Calculated properties

Be4 O1 S3 [P4̄3m, No. 215] | r²SCAN+D4 | highest Γ-point phonon frequency of the simulation cell: 717.7 cm^-1